ZnFe(O2)F5 (Imma) was studied in r2SCAN+U, where its c-axis electron effective mass equals 16 m_0 and its effective mass of electrons along the crystallographic b axis equals 44 m_0.
Within r2SCAN+rVV10, Y3ScO4Br4 (Amm2) is found to have a c-axis electron effective mass of 2.4 m_0, a me*[100] of 3.1 m_0 and an effective mass of electrons along the crystallographic b axis of 5.4 m_0.
Within r2SCAN, CuIn2S3Cl (R-3m) is found to have an in-plane electron effective mass m*ab of 0.21 m_0 and a c-axis electron effective mass of 0.35 m_0.
Within r2SCAN, TaNbO5 (P21/c) is found to have an effective mass of electrons along the crystallographic b axis of 0.65 m_0, a me* at 4° from c of 1.1 m_0 and a me* (4° from a*) of 1.4 m_0.
Within r2SCAN, Na3BeAlSi2O8 (P2_12_12) is found to have a me*[100] of 0.49 m_0, an effective mass of electrons along the crystallographic b axis of 0.51 m_0 and a c-axis electron effective mass of 0.51 m_0.
Within r2SCAN+rVV10, CsRbGeSe2S (C2/m) is found to have a me* (19° from a*) of 0.99 m_0, an effective mass of electrons along the crystallographic b axis of 1.5 m_0 and a me* at 19° from c of 2.4 m_0.
Within r2SCAN+rVV10, CsGdZnSe3 (Cmcm) is found to have a me*[100] of 2.5 m_0, a c-axis electron effective mass of 5.2 m_0 and an effective mass of electrons along the crystallographic b axis of 11 m_0.
Within r2SCAN+U, AgCoO2 (P6_3/mmc) is found to have an in-plane electron effective mass m*ab of 0.72 m_0 and a c-axis electron effective mass of 0.61 m_0.
Within r2SCAN, La2UO6 (Immm) is found to have a me*[100] of 1.6 m_0.
Within r2SCAN+U, MnScO3 (P2_1/c) is found to have an effective mass of electrons along the crystallographic b axis of 1.1 m_0, an electron effective mass along a direction 4° from [100] of 2.1 m_0 and an electron effective mass in a direction tilted 4 degrees from the perpendicular to the ab plane of 9.7 m_0.
Within r2SCAN+rVV10, C2H8N10O2 (P2_1/c) is found to have an electron effective mass along a direction 6° from [100] of 3.3 m_0 and an electron effective mass in a direction tilted 6 degrees from the perpendicular to the ab plane of 16 m_0.
SrCaGe (Pnma) was studied in r2SCAN, where its effective mass of electrons along the crystallographic b axis equals 0.13 m_0, its c-axis electron effective mass equals 0.60 m_0 and its me*[100] equals 0.83 m_0.